Computed values

r²SCAN+rVV10 predicts that GaN (wurtzite), In content 16.7% of cation sites ((0001) film, +2% biaxial strain, one Ga$_{40}$In$_8$N$_{48}$ SQS) (remark: not checked against measurements) has an electromechanical coupling kt² of 3.9 %.

r²SCAN + one-dimensional multiphonon theory with HSE06 coupling predicts that Ge on N's site in β-Si3N4 (P63/m) (on the N site with 3 Si neighbours at a mean 1.74 Å, net spin 1 μB at charge 0 and 0 μB at charge -1, in a metastable form at charge 0) (remark: one charge is never the lowest (negative U); it has rearranged away from the named sites; one vibration describes it poorly; depends on where the coupling is taken; such values missed their lab check badly, and real capture can be far faster) has a direct multiphonon capture cross-section at 300 K (electron capture at charge 0) of 2.6e-23 cm².

PBE0-D3(BJ) predicts that gaseous Hf(MeCp)(NH2)3 has a shortest Hf-C distance (centre to ligand) of 2.470 Å, a longest Hf-C distance (centre to ligand) of 2.581 Å, a Hf-N distance (centre to ligand) of 2.038 Å, an intrinsic atomic orbital charge on the central Hf of 1.40 e and a Bader charge on the central Hf of 2.44 e.

HSE06 on r²SCAN geometries gives an O atom (bonded to 1 Ga and 2 Zn; 3.24 Å from the defect) at an O vacancy (charge 0; the missing O was bonded to 1 Ga and 2 Zn; nearest metals Zn at 1.4 Å, Ga at 1.5 Å, Zn at 2.2 Å, Ga at 3.2 Å and Ga at 3.5 Å) in amorphous Ga-Zn-O with Ga:Zn = 1:2 (remark: such values missed their lab check; a learned potential made the glass) a quadrupole coupling C_Q of ¹⁷O of 4.77 MHz.